Nd₂Ni₇P₄ (Pmn2₁) was studied in r2SCAN meta-GGA, where its real relative permittivity (n² − k²) at 633 nm equals -0.42 and its ε_2 at 633 nm equals 15. Within r2SCAN meta-GGA, Am₂CrGa₆ (Fm3̄m) is found to have a real relative permittivity (n² − k²) at 633 nm of 1.5 and an ε_2 at 633 nm of 24. LaRh₂Bi₃ (Pmc2₁) was studied in r2SCAN meta-GGA, where its real relative permittivity (n² − k²) at 633 nm equals 1.4 and its ε_2 at 633 nm equals 19. Within r2SCAN meta-GGA, ScHfNi₄ (F4̄3m) is found to have a real relative permittivity (n² − k²) at 633 nm of -19 and an ε_2 at 633 nm of 24.